{"formula": "MnFeAlSi", "sg": "Pmmm", "xc": "r²SCAN", "formation energy [eV per atom]": -0.28}
{"formula": "ScHf2Rh", "sg": "Immm", "xc": "r²SCAN", "unscreened plasma energy of free electrons [eV]": 4.21, "least unscreened plasma energy over polarisations [eV]": 3.52, "lowest plasmon [eV]": 14.64, "plasmonic quality −ε1/ε2 at 633 nm": 0.11, "sunlight absorbed by an opaque piece [%]": 41, "daylight through a 10 nm film [%]": 25}
{"formula": "Bi₂AgTeS₃", "sg": "R3̄m, #166", "xc": "r2SCAN+rVV10", "interband ε2 (3 eV)": 16, "interband ε2 (5 eV)": 9.7}
{"formula": "Ta3TeBr7", "sg": "Cm", "xc": "r2SCAN+rVV10", "formation energy [eV per atom]": -0.97}
{"formula": "GaCo₃Ta₂", "sg": "P6₃/mmc, #194", "xc": "r²SCAN", "electrons per atom (filled shells, Ta 5d)": 4.1, "band centre from the Fermi level (filled shells, Ta 5d) [eV]": -2.25, "electrons per atom (filled shells, Co 3d)": 7.7, "band centre from the Fermi level (filled shells, Co 3d) [eV]": -2.93, "electrons per atom (filled shells, Ga 4s)": 1.2, "band centre from the Fermi level (filled shells, Ga 4s) [eV]": -7.77}
{"formula": "Ga₂Ir₂CoTi₂Mg", "sg": "P4̄m2, #115", "xc": "r²SCAN", "volume [Å³ per atom]": 14.3}
{"formula": "FeMg₅O₆", "sg": "C2/m, #12", "xc": "r2SCAN+U", "density [g/cm³]": 4.00}
{"formula": "CoAg₇F₁₂", "sg": "P1̄, #2", "xc": "r2SCAN+U shifted to the HSE06 gap", "refractive index at 589 nm (at 13° from c)": 0.68, "refractive index at 589 nm (at 33° from b)": 1.12, "refractive index at 589 nm (at 10° from a)": 1.68}
{"formula": "AuNi₂La₂", "sg": "Cmmm, #65", "xc": "r²SCAN", "remark": "metallic, and in good metals electrons carry most of the heat", "electronic thermal conductivity by Wiedemann Franz at 300 K [W/(m K)]": 21, "bulk over shear modulus": 3.82, "longitudinal sound speed [km/s]": 3.41, "transverse sound speed [km/s]": 1.50, "mean sound speed [km/s]": 1.70, "Debye temperature [K]": 182, "minimum lattice thermal conductivity [W/(m K)]": 0.46}
{"formula": "ordered Sn₀.₂₅Ge₀.₅Si₀.₂₅", "sg": "I4̄2d, #122", "xc": "r²SCAN", "hole mass (in the ab plane) [m_e]": 0.27, "hole mass (along c) [m_e]": 0.25}
{"formula": "CuPd₂Zr₂", "sg": "P4/mbm, #127", "xc": "r²SCAN", "states at the Fermi level [per eV per atom]": 0.72}
{"formula": "V₃P₄O₁₆", "sg": "P2₁/c, #14", "xc": "r2SCAN+U", "electrons per atom (filled shells, V 3d)": 2.9, "band centre from the valence band top (filled shells, V 3d) [eV]": -3.90, "electrons per atom (filled shells, P 3p)": 1.0, "band centre from the valence band top (filled shells, P 3p) [eV]": -6.32, "electrons per atom (filled shells, O 2p)": 5.0, "band centre from the valence band top (filled shells, O 2p) [eV]": -4.07}